Calculated properties

rhombohedral AlInMgO4 (R3m, rhombohedral), [0001] axis strained uniaxially by -1.2%
functional: GGA-PBEsol
volume: 11.1 Å³/atom

germanium monosulfide (GeS), 2D slab
functional: GGA-PBEsol
mean distance to the nearest neighbour: 2.380 Å
height between the outermost atoms: 2.401 Å
lattice constant a: 3.753 Å
lattice constant b: 3.975 Å
mean distance from the S site to its 3 nearest neighbours: 2.473 Å

monoclinic InAlN2 (Cm, monoclinic), (001) in-plane biaxial strain of +1.5%
functional: GGA-PBEsol
remark: doubtful
static dielectric constant: 11.2

3R-molybdenum disulfide (R3m, rhombohedral), (0001) in-plane biaxial strain of +0.75%
functional: LDA
lowest optical phonon at the zone centre (negative if imaginary): 292.8 cm⁻¹

hP12-tungsten diboride, ε_biax = -2.4% in the (10-10) plane, all other strains zero
functional: SCAN
density of states within about 0.4 eV of the Fermi level: 0.233 states/eV per atom

rhombohedral Pb2Ni3S2 (R-3m, rhombohedral), (0001) in-plane biaxial strain of +1.5%
functional: GGA-PBEsol
energy relative to the unstrained cell: 2.488 meV/atom
mean in-plane stress, positive in tension: 1.646 GPa

CdInGaTe4 (P222)
functional: LDA
formation energy: -0.31 eV/atom

orthorhombic In5PS4Cl2 (Amm2, orthorhombic)
functional: LAK
calculated smallest direct gap: 1.690 eV

rhombohedral barium titanate, (0001) in-plane biaxial strain of +2%
functional: GGA-PBE
strain normal to the (0001) plane: -0.409 %

monoclinic Nb3Hf2CN4 (Cm, monoclinic)
functional: PET-MAD-S 1.6 (machine-learned potential)
formation energy: -1.40 eV/atom

Nb2RuIrO8 (Cmmm), -3% uniaxial strain along [010]
functional: GGA-PBE
volume: 11.2 Å³/atom

D03 GaFe3, ferromagnetic
functional: vdW-DF-cx
remark: doubtful: it includes the strain energy of another functional's geometry
formation energy: -0.07 eV/atom